The B–N complex (B_Si–N_O) in alpha-quartz SiO₂ (charge -1, spin 1/2, about C1 symmetry, nucleus: O with 2 Si at 1.60 to 1.63 Å, 2.73 Å from the atom with the most spin, the higher in isotropic coupling's size of 2 such) was studied in HSE06 hybrid DFT, where its isotropic ¹⁷O hyperfine coupling a equals -5.31 MHz, its axial ¹⁷O hyperfine coupling b (A∥ = a + 2b) equals -5.07 MHz, its quadrupole coupling eQVzz/h of ¹⁷O equals -5.33 MHz, its field-gradient asymmetry η equals 0.27, its net spin on the atom (in its Voronoi cell) equals 0.027 electrons and its net s spin on the atom (in its PAW sphere) equals 0.001 electrons.
The Mg–vacancy complex (Mg_Hf–v_O) in m-HfO₂ (charge -1, spin 1/2, on the O site with 3 Hf at a mean 2.08 Å, about C1 symmetry, nucleus: O with 3 Hf at 2.08 to 2.21 Å and 1 Mg at 2.33 Å, 4.43 Å from the atom with the most spin) was studied in HSE06 hybrid DFT, where its isotropic ¹⁷O hyperfine coupling a equals -14.1 MHz, its axial ¹⁷O hyperfine coupling b (A∥ = a + 2b) equals -4.04 MHz, its quadrupole coupling eQVzz/h of ¹⁷O equals 1.51 MHz, its field-gradient asymmetry η equals 0.29, its net spin on the atom (in its Voronoi cell) equals 0.050 electrons and its net s spin on the atom (in its PAW sphere) equals 0.002 electrons.
Within DD-PBE0 on HSE06 geometries, the H–H complex (Hᵢ–Hᵢ) in sapphire (Al₂O₃) (charge -1, spin 1/2, about C1 symmetry, nucleus: O with 4 Al at 1.86 to 1.95 Å and 1 H at 2.03 Å, 2.03 Å from the atom with the most spin) (remark: this charge is never the stable one) is found to have an isotropic ¹⁷O hyperfine coupling a of -40.2 MHz, an axial ¹⁷O hyperfine coupling b (A∥ = a + 2b) of -9.30 MHz, a quadrupole coupling eQVzz/h of ¹⁷O of 2.19 MHz and a net spin on the atom (in its Voronoi cell) of 0.050 electrons.